Calculated properties

Crystal  Symmetry  Case  Functional  Remark  Result
HfZrP2Cl2  Pm, #6  2D sheet, 2-layer stack  PBE  doubtful  ionisation energy 6.78 eV
Ti6NbN7  R-3m, #166  substitutional carbon impurity at the nitrogen site (site 1 of 4), dopant: C, 14.3%  r2SCAN  -  DOS within ~0.4 eV of EF 0.405 states/eV per atom
Mg3ZnO4  R-3m  (11-20) surface, 4.5 Å film  r2SCAN+D4  -  ionisation energy 4.47 eV
HfCu  Pm-3m, #221  -  PBEsol  -  unit cell dimension a 3.191 Å; calculated density 12.37 g/cm³; mean nearest-neighbour distance 2.764 Å; minimum nearest-neighbour distance 2.764 Å
MoRu  P-6m2, #187  -  PBEsol  -  DOS within ~0.2 eV of EF 0.892 states/eV per atom; average electron speed at the Fermi level 5.107 10⁵ m/s
TiPtSi2  Pmc2_1, #26  -  PBE  -  unit cell dimension a 3.843 Å; b 4.680 Å; c-axis lattice parameter 6.661 Å; calculated density 8.293 g/cm³; mean nearest-neighbour distance 2.433 Å; minimum nearest-neighbour distance 2.424 Å
InGaPSb  R3m, #160  (11-20) facet, thickness t = 6.4 Å  PBE+D3  -  electron affinity χ 4.69 eV
zinc-blende tin carbide  -  (110) facet, 9.0 Å slab, dangling bonds saturated with H  PBE  -  ionisation energy 4.56 eV
MnFeAlGaF10  Cm, #8  -  PBE  -  total magnetic moment per atom 0.64 μ_B/atom
In3GaAlPAs4  Cm, #8  -  PBEsol  -  V/N 25.3 Å3/atom
AuSn  Cmcm, #63  neutral gold-site vacancy, -1.5% biaxial strain in the (11-20) plane, 32-atom supercell  r2SCAN  -  DOS within ~0.4 eV of EF 0.354 states/eV per atom
2H-WSSe  -  2D sheet, 2-layer stack  r2SCAN  doubtful  ionisation energy 4.49 eV
cubic Ag2O  Pn-3m  (111) surface, 11.1 Å film  r2SCAN  -  specific surface energy 0.65 J m⁻²
Pd2Ni2GeSi3  Pm  neutral Ge interstitial, 32-atom cell  PBE  -  DOS within ~0.4 eV of EF 0.339 states/eV per atom
RuIrW2O10  Cm  -  PBE  doubtful  E_mix (ref. IrWO5 and RuWO5, both Amm2) -13.85 meV atom⁻¹
Nb5CN4  I4/m, #87  neutral niobium-site vacancy (next to 1 C and 5 N), 30-site supercell, all Δμ = 0 relative to the elemental phases  MACE-MPA-0 (machine-learned potential)  -  energy of formation 0.77 eV